Computed values

Calculations on the aqueous oxidation of the Ge-H bond of GeH(GeH3)2-H (a cluster model of germanium) by H2O2 with HCl (3 extra explicit H2O, preassociated etchant at 1 mol/L, concerted oxidation) with LC-ωPBE-D3(BJ)/SMD//B3LYP-D4 (remark: this method missed its lab check; the change with temperature is unreliable; B3LYP-D4 and ωB97M-V disagree, so the saddle may be misplaced; ωB97M-V's barriers for Ge and SiGe are far above those from measured etch rates) yield a log10 of the per-bond transition state theory rate in s⁻¹ at 80 °C with 1 M preformed etchant complex of -10.0.
Calculations on the rupture of the Si–N linkage of Si(NH2)2F-NHSiH3, a molecular model of silicon nitride, by HF together with acetic acid in aqueous medium (extra explicit H2O: 3, etchant: 1 mol/L, preassociated, mechanism: associative) with r2SCAN-D4/SMD//B3LYP-D4 (remark: this method missed its lab check; the change with temperature is unreliable; probably overstates the barrier, as another protonated group would leave first; ωB97M-V's Si-N barriers are far below those from measured etch rates) yield a log10 of the per-bond transition state theory rate in s⁻¹ at 80 °C with 1 M preformed etchant complex of 5.9.
With ωB97M-V/C-PCM//B3LYP-D4, we obtain for the aqueous cleavage of the Si-C bond of SiF3-CH3 (a cluster model of a low-k organosilicate) by F⁻ with NH4⁺ (3 further explicit waters, etchant at 1 mol/L, its parts already together, associative path) (remark: this method missed its lab check; the change with temperature is unreliable) a log10 of the per-bond transition state theory rate in s⁻¹ at 80 °C with 1 M preformed etchant complex of -7.0.
Calculations on the aqueous cleavage of the Si-O bond of Si(OSiH3)F2-OSiH3 (a cluster model of SiO2) by F⁻ (3 further explicit waters, etchant at 1 mol/L, associative path) with PBE0-D3(BJ)/SMD//B3LYP-D4 (remark: this method missed its lab check; the change with temperature is unreliable) yield a per-bond log10 TST rate (rate in s⁻¹) for 1 M etchant at T = 80 °C of 2.9.
Calculations on the aqueous cleavage of the Si-O bond of Si(CH3)3-OSiH3 (a cluster model of a low-k organosilicate) by HF (3 further explicit waters, etchant at 1 mol/L, associative path) with PBE0-D3(BJ)/SMD//B3LYP-D4 (remark: this method missed its lab check; the change with temperature is unreliable) yield a per-bond log10 TST rate (rate in s⁻¹) for 1 M etchant at T = 80 °C of -5.2.
Calculations on the aqueous cleavage of the Hf-O bond of Hf(OH)3-OTi(OH)3 (a cluster model of doped or mixed HfO2) by F⁻ (3 extra explicit H2O, [etchant] = 1 M, incoming ligand coordinates to the metal first) with ωB97M-V/C-PCM//B3LYP-D4 (remark: this method missed its lab check; the change with temperature is unreliable; the metal has fewer neighbors than in many solids, so may react far more easily than its film; the metal may hold too few waters; ωB97M-V's barriers on metals are below measured ones; forms with a further bridge, which can be much lower, were left out) yield a per-bond log10 TST rate (rate in s⁻¹) for 1 M etchant at T = 80 °C of 1.8.
With r2SCAN-D4/SMD//B3LYP-D4, we obtain for the aqueous cleavage of the Ge-O bond of Ge(OH)3-OSiH3 (a cluster model of SiGe's oxide) by HO2⁻ (keeping its O-O bond) (extra explicit waters: 3, etchant: 1 M, mechanism: associative) (remark: this method missed its lab check; the change with temperature is unreliable) a per-bond log10 TST rate (rate in s⁻¹) for 1 M etchant at T = 80 °C of 6.7.
Calculations on the aqueous oxidation of the Si-H bond of Si(OSiH3)3-H (a cluster model of silicon's native oxide) by peracetic acid with HF (3 additional explicit water molecules, 1 M preassociated etchant, stepwise oxidation) with ωB97M-V/C-PCM//B3LYP-D4 (remark: this method missed its lab check; the change with temperature is unreliable) yield a log10 of the per-bond transition state theory rate in s⁻¹ at 80 °C with 1 M preformed etchant complex of -7.0.
Calculations on the aqueous cleavage of the Si-O bond of Si(OCH2CH3)3-OCH2CH3 by water (3 further explicit waters, in pure water, associative path) with r2SCAN-D4/SMD//B3LYP-D4 (remark: this method missed its lab check; the change with temperature is unreliable) yield a base-10 logarithm of the per-bond Eyring rate (s⁻¹) in neat water at 80 °C of -1.7 and a base-10 logarithm of the per-bond Eyring rate (s⁻¹) in neat water at 160 °C of -0.9.
Calculations on aq. HO2⁻ oxidation of GeH(SiH3)F-SiH3 (Ge-Si bond, cluster model for SiGe) (3 extra explicit H2O, [etchant] = 1 M, multistep oxidation pathway) with LC-ωPBE-D3(BJ)/SMD//B3LYP-D4 (remark: this method missed its lab check; the change with temperature is unreliable; ωB97M-V's barriers for Ge and SiGe are far above those from measured etch rates) yield a per-bond log10 TST rate (rate in s⁻¹) for 1 M etchant at T = 80 °C of 2.3.
Calculations on the H3PO4-aided reaction of Si(NH2)3-NHSi(NH2)3 (SiN cluster model) with liquid water to break the Si-N bond (extra explicit waters: 3, etchant: 1 M, mechanism: associative) with ωB97M-V/C-PCM//B3LYP-D4 (remark: this method missed its lab check; the change with temperature is unreliable; probably overstates the barrier, as another protonated group would leave first; ωB97M-V's Si-N barriers are far below those from measured etch rates) yield a per-bond log10 TST rate (rate in s⁻¹) for 1 M etchant at T = 80 °C of 7.3 and a per-bond log10 TST rate (rate in s⁻¹) for 1 M etchant at T = 160 °C of 6.7.
Calculations on the aqueous cleavage of the Si-O bond of Si(OH)F2-OSi(OH)3 (a cluster model of SiO2) by HF (3 further explicit waters, etchant at 1 mol/L, associative path) with r2SCAN-D4/SMD//B3LYP-D4 (remark: this method missed its lab check; the change with temperature is unreliable) yield a per-bond log10 TST rate (rate in s⁻¹) for 1 M etchant at T = 80 °C of 7.6.
With ωB97M-V/C-PCM//B3LYP-D4, we obtain for the aqueous cleavage of the Si-H bond of Si(OSiH3)3-H (a cluster model of silicon's native oxide) by HF with H3O⁺ (3 further explicit waters, etchant at 1 mol/L, its parts already together, associative path) (remark: this method missed its lab check; the change with temperature is unreliable) a log10 of the per-bond transition state theory rate in s⁻¹ at 80 °C with 1 M preformed etchant complex of -4.7.
Calculations on the aqueous cleavage of the Ge-Sn bond of Ge(OH)3-SnH3 (a cluster model of GeSn) by HF2⁻ (3 further explicit waters, etchant at 1 mol/L, associative path) with LC-ωPBE-D3(BJ)/SMD//B3LYP-D4 (remark: this method missed its lab check; the change with temperature is unreliable) yield a per-bond log10 TST rate (rate in s⁻¹) for 1 M etchant at T = 80 °C of -8.2.
With PBE0-D3(BJ)/SMD//B3LYP-D4, we obtain for the aqueous cleavage of the B-N bond of B(OH)2-NHBH2 (a cluster model of boron nitride) by acid hydrolysis with H3O⁺ (extra explicit waters: 3, etchant: 1 M, mechanism: associative) (remark: this method missed its lab check; the change with temperature is unreliable; probably too high, as the hydronium must stay beside the bond) a per-bond log10 TST rate (rate in s⁻¹) for 1 M etchant at T = 80 °C of -3.4 and a per-bond log10 TST rate (rate in s⁻¹) for 1 M etchant at T = 160 °C of -2.2.
With LC-ωPBE-D3(BJ)/SMD//B3LYP-D4, we obtain for the aqueous cleavage of the B-N bond of B(OH)2-NHB(NH2)2 (a cluster model of boron nitride) by OH⁻ (extra explicit waters: 3, etchant: 1 M, mechanism: associative) (remark: this method missed its lab check; the change with temperature is unreliable) a per-bond log10 TST rate (rate in s⁻¹) for 1 M etchant at T = 80 °C of 1.2.